When zirconium-site strontium complexed with oxygen-site chlorine in monoclinic zirconia (charge -2, spin 1/2, on the O site with 3 Zr at a mean 2.09 Å, about C1 symmetry, nucleus: Zr with 6 O at 2.03 to 2.30 Å and 1 Cl at 2.49 Å, with the most spin) is calculated with DFT-HSE06 (remark: hardly checked against measurements for such a metal; the orbital term is left out, and may be large; the isotropic part lacks core polarization), the Zr-91 spin-dipolar hyperfine constant A_dip (A∥ = A_iso + 2A_dip) is 10.0 MHz.